First-principles data

With DFT (r2SCAN), we obtain for ReNb8N9 (Cm) (near pair) a shortest Re···Re pair distance d_min of 3.008 Å.

Calculations on Nb11ReAl4 (P1) (middle pair) with DFT (r2SCAN) yield a shortest Re···Re pair distance d_min of 3.126 Å.